First-principles data

crystal & symmetry & case & theory & remark & result \\
\hline
Rh & Fm-3m & random substitution of rhodium by niobium, defect-to-lattice-site ratio 12.0:100 & DFT (PBEsol) & - & root-mean-square displacement of atoms from their ideal lattice positions 0.06 angstrom; largest principal strain against the equal-volume perfect lattice in any cell, good to 2 points 0.1 % \\
clean NiAl(110) & - & ordered monolayer of the thiol C4H10S (R-SH → RS* + ½ H2, R = butyl), surface density 3.46 molecules per nm², 2 in each cell & r2SCAN+rVV10 on rev-vdW-DF2 geometries & this kind of calculation missed its lab check; such changes were mostly too negative & work function shift ΔΦ on coating -1.57 eV \\
InGaZnO$_{4}$ (amorphous, low density, 5.53 g/cm³) & - & O atom (neighbours Ga at 1.84 Å (which has 5 O), Zn at 1.95 Å (4 O), Zn at 1.98 Å (4 O), Zn at 2.28 Å (4 O)), quenched structure 5 without defects, reorganized into a lower-energy form, spectrum broadened by 1 eV, energy scale aligned using the measured ZnO peak & r2SCAN with half a core hole & such values missed their lab check; a learned potential made the glass & O K-edge absorption threshold (taken at a cross-section of 0.25 Mb) 532.76 eV; O K-edge XAS centroid (528–548 eV) 538.92 eV; E$_{peak}$ (O K-edge XAS, peak 1 of 2) 535.5 eV; energy of the 2nd of 2 peaks in the O K-edge XANES 538.3 eV \\
c-BN & - & Pd-for-B substitution & r2SCAN with HSE06 band edges & - & ZPL for capture of a valence-band hole (initial charge state -1) 3.55 eV; relaxation energy E$_{rel}$ (hole capture, initial charge -1) 0.48 eV; average phonon energy for hole capture in charge state -1 119 meV; lower bound on the HR factor for hole capture at charge -1 4.1; ΔE$_{b}$ (classical, nonradiative hole capture, q = -1) 4.86 eV; free-to-bound emission linewidth at 300 K (hole capture in charge state -1) 0.57 eV \\